Simulation summary

Si$_{2}$N$_{2}$O (disilicon dinitride oxide) (Cmc2$_{1}$, no. 36), nitrogen-site vacancy complexed with substitutional fluorine on the oxygen site, charge +1, spin 1/2, about C1 symmetry, nucleus: Si with 1 O at 1.60 Å and 2 N at 1.70 to 1.73 Å, 3.2 Å from the atom with the most spin / r2SCAN on HSE06 geometries (remark: this charge is never the stable one; the isotropic part lacks core polarization) / ²⁹Si isotropic hf coupling (A$_{xx}$ + A$_{yy}$ + A$_{zz}$)/3: -367 MHz / anisotropic HF interaction constant b for ²⁹Si (defined by A∥ = a + 2b): -28.3 MHz
diamond cubic Si (Fd-3m), S on Si's site, charge +1, spin 1/2, about C3v symmetry, nucleus: Si with 4 Si at 2.36 Å, 5.87 Å from the atom with the most spin, mean of 9 alike / PBEsol on HSE06 geometries (remark: the isotropic part lacks core polarization) / ²⁹Si isotropic hf coupling (A$_{xx}$ + A$_{yy}$ + A$_{zz}$)/3: -13.8 MHz / anisotropic HF interaction constant b for ²⁹Si (defined by A∥ = a + 2b): -0.39 MHz
GaN (gallium nitride), substitutional mercury on the gallium site, spin-polarized, total moment 2 μB at charge state +1 and 1 μB at charge state 0 / DFT (r2SCAN) (remark: one charge would lose its carrier to a band; this method missed its lab check) / trap level E$_{t}$ − E$_{v}$ (+1/0): -0.03 eV / trap depth E$_{c}$ − E$_{t}$ (+1/0): 2.40 eV
breakdown of CCHCCO already adsorbed on ruthenium (10$\bar{1}$5) into CCHC* and CO* / r2SCAN+rVV10//rev-vdW-DF2 (remark: not checked against measurements) / reaction energy E$_{rxn}$, non-interacting separate adsorbates: -0.84 eV
theta-CuGa$_{2}$ (P4/mmm, no. 123) / DFT (r2SCAN) (remark: not checked against measurements) / electron-phonon mass enhancement parameter λ: 0.376 / transport e-ph coupling strength in the a direction, λ$_{tr}$,a: 0.410 / c-axis transport electron–phonon coupling constant: 0.349 / Allen-Dynes logarithmic average phonon frequency: 13.9 meV
SiI$_{2}$* on Co/Si-terminated CoSi$_{2}$(110) / r2SCAN+rVV10//rev-vdW-DF2 (remark: the same calculation in rev-vdW-DF2 missed its lab check; an adsorbate has partly split) / adsorption energy, with more negative values meaning stronger binding: -2.99 eV / formation energy referenced to gas-phase HI, SiH$_{4}$ and H$_{2}$: -2.81 eV
ZrCl$_{3}$⁺ + SiH$_{3}$O + 2e⁻ channel in electron ionization of gas-phase ZrCl$_{3}$(OSiH$_{3}$) / PBE0-D3(BJ)//ωB97X-D3(BJ) (remark: not checked against measurements) / E$_{th}$ (thermochemical, 0 K): 13.36 eV
clean Mo(110), reaction MoCl5 → MoCl4* + Cl* at a full inhibitor layer of (dimethylamino)trimethylsilane (bound by SiMe3(NMe2) → SiC5H14N* + ½ H2; 2.0 per nm²), less one molecule per cell,, supercell area 1.54 nm², p$_{gas}$ = 10 Pa / transition-state theory on rev-vdW-DF2//r2SCAN+rVV10 (remark: not checked against measurements; an upper limit; with estimated vibrations) / log10 of the net rate per site in s⁻¹ at 250 °C, for this reaction in the absence of competing ones: 4.1 / log10 of the net rate per site in s⁻¹ at 400 °C, for this reaction in the absence of competing ones: 4.1 / log10 of the net rate per site in s⁻¹ at 550 °C, for this reaction in the absence of competing ones: 4.0
bare Cu(111), one impact of a neutral 25 eV H atom, incident along the normal, aimed at a point 0.1 Å from the highest Cu atom, on a line that passes 0.10 Å from Cu at the top and 1.36 Å from Cu 2.1 Å below the top, slab at 0 K, depths below the host's highest atom, negative above it / r2SCAN molecular dynamics (remark: the pseudopotentials make the closest collision's repulsion too high; one trajectory, not a mean; leaves out the loss to the electrons, which may be larger) / instantaneous separation r between the projectile and its nearest neighbour at 5.3 fs: 1.75 Å / instantaneous separation r between the projectile and its nearest neighbour at 6.2 fs: 2.40 Å
AlH$_{2}$(acac) on Rh(111), acac: acetylacetonate / detailed balance with unit sticking on optB88-vdW//rev-vdW-DF2 (remark: the same calculation in rev-vdW-DF2 missed its lab check on binding energies; some starts fell apart, so it may be short-lived) / log10 k$_{des}$ (s⁻¹) at 200 °C: -6.7 / log10 k$_{des}$ (s⁻¹) at 300 °C: -2.2 / log10 k$_{des}$ (s⁻¹) at 400 °C: 0.9
amorphous In-Ga mixed oxide with a molar In-to-Ga ratio of 2:1, In atom (bonded to 5 O; 2.87 Å from the defect) at an O vacancy holding one H (charge -1; as H on metal; the missing O was bonded to 2 In and 1 Ga; nearest metals In at 1.4 Å, In at 1.9 Å, Ga at 2.2 Å, In at 3.4 Å and In at 3.4 Å) / HSE06 on r2SCAN geometries (remark: such values missed their lab check, which had only other elements; a learned potential made the glass; metals trap two of the electrons, and in HSE06 such forms are almost never as stable as charge +1) / ¹¹⁵In quadrupole coupling C_Q (eQV_zz/h): 304 MHz
shorted PbTiO$_{3}$-based FeCAP (P4mm phase, (001) orientation) with Pt(001) electrodes, 17 cation planes thick, ending in TiO2, fcc Pt strained to fit the film, abrupt single-domain model, with Hf in place of all the outermost cations at its top interface, polarized toward the top interface, planes counted from the interface that the polarization points away from / r2SCAN+rVV10 (remark: not checked against measurements) / average Bader charge of the cations in cation plane 13: 2.28 e / average Bader charge of the cations in cation plane 14: 1.42 e / average Bader charge of the cations in cation plane 15: 2.28 e / average Bader charge of the cations in cation plane 16: 1.44 e / average Bader charge of the cations in cation plane 17: 2.48 e
Ni2Si (Pnma), H trapped at a vacancy of Si, H next to 5 Ni, including the vacancy's formation, H taken from H2 gas, removed Si referred to the pure element / r2SCAN+rVV10 on rescaled r2SCAN geometries (remark: not checked against measurements) / heat of solution without zero-point correction: 1.96 eV / E$_{sol}$ incl. r2SCAN ZPE: 1.96 eV
a-InGaZnO$_{4}$ cooled at a rate of 270 × 10¹² K/s, O atom (bonded to 1 In and 3 Zn; to 1 In and 2 Zn without the defect; 2.36 Å from the defect) at an O vacancy (charge +2; the missing O was bonded to 3 In and 1 Zn; nearest metals In at 1.8 Å, Zn at 2.2 Å, In at 2.4 Å, In at 2.6 Å and Zn at 3.3 Å) / HSE06 on r2SCAN geometries (remark: such values missed their lab check; a learned potential made the glass; includes a lasting rearrangement of the glass) / ¹⁷O NMR quadrupolar coupling parameter C_Q: 2.25 MHz
4H polytype of SiC (P6₃mc) with indium substituted for 6.25% of its carbon atoms (3.0×10²¹ dopants per cm³), periodically repeated neutral dopants, h site coordinated by 4 Si, r2SCAN lattice constants of the pristine host, site symmetry 3m, no SOC / TASK on r2SCAN geometries (remark: not checked against measurements; another form is close in energy, and other methods may prefer it) / VBM shift upon doping, with host-core alignment: -0.307 eV / VBM spectral weight: 71 % / In-projected weight of the valence-band edge: 0.3 % / energy of the minority-spin valence band edge relative to the majority-spin edge: 0.002 eV
second transition state in the aqueous cleavage of the Hf-O bond of Hf(OH)3-OSi(OH)3 (a cluster model of a silicate of Hf) by HF, 3 further explicit waters, etchant at 1 mol/L, a path on which the metal first binds the new group; at this point: 2 H transfers / ωB97M-V/SMD//B3LYP-D4 / WBI of the Hf–O bond to the leaving group: 0.44 / intrinsic atomic orbital partial charge on the central hafnium atom: 1.78 e / leaving O atom charge (IAO): -0.95 e
single gas-phase pair of neutral Kr and Ag atoms, lowest-energy electronic solution found, head-on encounter, energy as E$_{CM}$ / scalar-relativistic ωB97M-V (remark: not checked against measurements) / closest-approach distance at 1000 eV: 0.664 Å / closest-approach distance at 3000 eV: 0.4708 Å
gas-phase electron-impact dissociative ionization SO(OH) + e⁻ → OH⁺ + SO + 2e⁻ / CCSD(T)//ωB97X-D3(BJ) (remark: not checked against measurements) / E$_{th}$ (thermochemical, 0 K): 15.76 eV
amorphous In-Ga-Zn oxide (In:Ga:Zn = 4:2:3), O atom (bonded to 2 In and 2 Zn; 3.24 Å from the defect) at an O vacancy holding one H (charge +1; as H on metal; the missing O was bonded to 3 In and 1 Zn; nearest metals In at 2.1 Å, In at 2.3 Å, Zn at 2.4 Å, In at 2.7 Å and Zn at 3.1 Å) / HSE06 on r2SCAN geometries (remark: such values missed their lab check; a learned potential made the glass) / ¹⁷O NMR quadrupolar coupling parameter C_Q: 2.56 MHz
perovskite CaTiO$_{3}$:Mg (1 Mg_Ca per 8 f.u.), stress-free, space group Pm / DD-PBE0 on r2SCAN+rVV10 geometries (remark: not checked against measurements) / computed band gap: 3.9 eV
polar Pca2₁ phase of ZrO$_{2}$ with 25 cat.% Ti, mechanically free, single Zr$_{24}$Ti$_{8}$O$_{64}$ SQS, monodomain, long axis as 1, polarization as 3, sign of P taken from the fluorite reference / DFT-PBEsol (remark: not checked against measurements; uncertain, as one strain is very soft; functionals disagree widely) / 33 component of the piezoelectric strain tensor d: -4.4 pm/V
a-In–Ga–Zn–O with cation ratio In:Ga:Zn = 3:1:2, In atom (with a share of the trapped electrons; neighbours O at 2.11, 2.13 and 2.25 Å; nearest metal Zn at 2.76 Å; 2.4 Å from the defect) at interstitial H (charge -1; as a hydroxyl; nearest metals Zn at 2.2 Å, In at 2.4 Å, In at 2.6 Å, In at 2.7 Å and Ga at 3.0 Å) / HSE06 ΔSCF on r2SCAN geometries (remark: not checked against measurements; a learned potential made the glass; metals trap two of the electrons, and in HSE06 such forms are almost never as stable as charge +1; without the cell's charged background, about 0.2 eV higher per unit of positive charge) / ΔE$_{B}$(In 3d) with respect to the pristine-film In average: -0.65 eV
β-silicon nitride, nitrogen-site vacancy complexed with substitutional oxygen on the nitrogen site, charge +1, spin 1/2, on the N site with 3 Si at a mean 1.73 Å and the N site with 3 Si at a mean 1.74 Å, about Cs symmetry, nucleus: Si with 2 N at 1.76 Å, with the most spin / DD-PBE0 on HSE06 geometries (remark: this charge is never the stable one) / net spin within the atom's Voronoi cell: 0.231 electrons
oxidation of the Ga–Sb bond in the GaSb cluster model GaCl$_{2}$(H$_{2}$O)-SbH$_{2}$ by H$_{2}$O$_{2}$ in aqueous solution, extra explicit H2O: 3, etchant: 1 mol/L, reaction type: multistep oxidation / r2SCAN-D4/SMD//B3LYP-D4 (remark: this method missed its lab check; includes the metal's uptake of water; the metal may hold too few waters) / Gibbs free energy of the reactant complex relative to the separated reactants at 25 °C: 0.7 kJ/mol / Gibbs energy of the first transition state relative to the separated reactants (Sb-O forms, O-O breaks and 4 H transfers, 25 °C): 48.8 kJ/mol / Gibbs energy of the intermediate relative to the separated reactants (with the bond whole and no new group other than water on the metal after the oxidant has split, 25 °C): -268.5 kJ/mol / Gibbs energy of the second transition state relative to the separated reactants (Ga-O forms and Ga-Sb breaks, 25 °C): -256.8 kJ/mol / product-complex free energy at 25 °C, referenced to the free reactants: -347.0 kJ/mol
interstitial La atom in organosilicate glass (SiCOH) with CH3:Si = 1:1, defect charge +2, E$_{F}$ at mid-gap, mean over cells (lowest-energy site in each) / HSE06 on r2SCAN geometries (remark: not checked against measurements; the glass is a bond-switching model) / solution energy relative to a free lanthanum atom: -3.02 eV
hydroxylated monoclinic ZrO$_{2}$ ($\bar{1}$11) surface with a bridging OH density of 4.5 nm⁻², MoO2Cl2 adsorbed on a full inhibitor layer of acetylacetone (enol) (bound by Hacac + OH* → C5H7O2* + H2O; 3.0 per nm²), in-plane cell area 1.33 nm² / HSE06-D3(BJ)//r2SCAN+rVV10 (remark: not checked against measurements) / adsorption energy for molecular (undissociated) adsorption, negative if favourable: -0.83 eV
F loss from SiH$_{2}$F* to give SiH$_{2}$* and F* on the Si-terminated (10$\bar{1}$1) facet of hexagonal-phase MoSi$_{2}$ / harmonic transition-state theory on rev-vdW-DF2 (remark: this method missed its lab check on barriers; the surface itself rearranges; further bonds break past the saddle) / log10 of the reverse rate constant in s⁻¹ at 300 °C, per site at unit coverages: 9.8
the first intermediate in the aqueous cleavage of the Si-N bond of Si(OH)3-NHSiH3 (a cluster model of silicon nitride) by water (helped by NH3), 3 further explicit waters, etchant at 1 mol/L, associative path; at this point: adduct / ωB97M-V/SMD//B3LYP-D4 / WBI of the Si–N bond to the leaving group: 0.72 / intrinsic atomic orbital partial charge on the central silicon atom: 1.83 e / leaving N atom charge (IAO): -1.17 e
thermal ALD of RuSi on Ru/Si-terminated CsCl-type RuSi(110) from Ru(Me-amd)2(CO)2, then SiH4, then H2, doses: 10 Pa for 2 s then 100 Pa for 10 s then 100 Pa for 10 s, with 5 s purges, Me-amd: N,N'-dimethylacetamidinate / a mean-field microkinetic model on rev-vdW-DF2 (worse than guessing on published processes) (remark: this model missed its lab check; growth from the precursor alone may be false; the model has no sink for the precursor's carbon, so any that stays limits growth; saturation is unsure, as dense layers rebuild the surface; self-limited growth, off the film's composition, with solid Si3N4 favoured) / net per-cycle Ru growth at 300 °C: 0.71 atoms/nm² / net per-cycle Si growth at 300 °C: 1.1 atoms/nm²
Ge-O scission by HF (aqueous, Ge cluster model Ge(GeH$_{3}$)$_{3}$-OH), 3 additional explicit water molecules, 1 M etchant, direct pathway without adduct formation / B3LYP-D4/C-PCM (remark: this method missed its lab check) / G(top) − G(bottom) at 25 °C for the two points that set the ωB97M-V barrier: 74.5 kJ/mol
amorphous In-Ga-Zn oxide (In:Ga:Zn = 2:1:3), O atom (bonded to 1 In, 1 Ga and 2 Zn; to 1 Ga and 2 Zn without the defect; 2.83 Å from the defect) at an O vacancy (charge +2; the missing O was bonded to 1 In, 1 Ga and 2 Zn; nearest metals Zn at 2.1 Å, Zn at 2.1 Å, In at 2.4 Å, Ga at 2.6 Å and In at 3.0 Å) / DFT (r2SCAN) (remark: such values missed their lab check; a learned potential made the glass) / ¹⁷O NMR quadrupolar coupling parameter C_Q: -2.18 MHz / quadrupole asymmetry parameter η: 0.52
reaction TaCp(CO)4* → TaCp(CO)3* + CO* on Al-terminated Al3Ta(110) / rev-vdW-DF2 (remark: this method missed its lab check) / activation energy (E$_{a}$) relative to the adsorbed reactant state: 0.27 eV / apparent activation energy relative to the gas-phase reactant: -0.58 eV